formula & space group & theory & magnetic moment [μB/atom] \\
\hline
KCaBiF6 & P-6 & HSE06 & 0.0 \\